## wurtzite OZn, (10-10) surface, 11.4 Å film
DFT-r2SCAN results
specific surface energy: 1.1 J/m2

## GaAlS3 (gallium aluminum sulfide) [Cc], (010) surface, 9.6 Å film
PW91 results
remark: doubtful: it includes the strain energy of another functional's geometry
specific surface energy: 0.5 J/m2